Computed values

PBEsol+D3(BJ) run on Ga2Al4PAs5 in P3m1 (remark: doubtful) finished: mean electron effective mass = 0.11 electron masses